Calculated properties

| Crystal | Space group | System | Method | Result |
|---|---|---|---|---|
| Cr2Rh3 | I4/mmm | neutral O interstitial, 25-atom cell | MS-PBEl | density of states within about 0.4 eV of the Fermi level 0.893 states/eV per atom |
| Y₂PdAu₃Al₄ intermetallic | P4̄m2, No. 115 | platinum-for-palladium substitution, 1 in 4 | r2SCAN+rVV10 | density of states within about 0.4 eV of the Fermi level 0.437 states/eV per atom |
| Y₂IrRh intermetallic | P4/mmm, No. 123 | gold-for-rhodium substitution, 1 in 8 | AM05 | density of states within about 0.4 eV of the Fermi level 0.458 states/eV per atom |
| Co₂Pd intermetallic | I4/mmm, No. 139 | copper-for-palladium substitution, 20% Cu | BLYP | density of states within about 0.4 eV of the Fermi level 0.946 states/eV per atom; spin polarisation near the Fermi level -65.61 %; net spin moment of the cell 18.16 μB; largest spin moment on one atom 1.767 μB |
| LaCo₃Ga₂ intermetallic | P6/mmm, No. 191 | indium-for-gallium substitution, 1 in 12 | r2SCAN meta-GGA | density of states within about 0.4 eV of the Fermi level 0.716 states/eV per atom; spin polarisation near the Fermi level -39.73 %; largest spin moment on one atom 1.737 μB |
| ordered Hf₀.₅Ti₁.₅C | P3̄m1, No. 164 | - | r2SCAN+SOC | density of states within about 0.4 eV of the Fermi level 0.755 states/eV per atom |
| Pd₁₅PtGe₈Si₈ | I4mm, No. 107 | - | DFT (PBEsol) | density of states within about 0.4 eV of the Fermi level 0.270 states/eV per atom |
| C15 ZrMo₂ | - | niobium-for-zirconium substitution, 1 in 8 | rVV10 | density of states within about 0.4 eV of the Fermi level 0.642 states/eV per atom |
| NbMoCuAl3 | P63mc | - | HSE06 hybrid DFT | density of states within about 0.4 eV of the Fermi level 0.261 states/eV per atom |
| Ti₃Ta₂NbRu₆ intermetallic | I4mm, No. 107 | neutral antisite titanium on the ruthenium sublattice (site 2 of 3), 24-atom cell | r2SCAN meta-GGA | density of states within about 0.4 eV of the Fermi level 0.624 states/eV per atom |
| RuPdGa2 | Fm-3m | Au substituting for Ru, 1 in 8 | DFT-LDA | density of states within about 0.4 eV of the Fermi level 0.495 states/eV per atom |
| TiRh₃ intermetallic | Pm3̄m, No. 221 | molybdenum-for-titanium substitution, 1 in 8 | DFT (PBEsol) | density of states within about 0.4 eV of the Fermi level 0.804 states/eV per atom |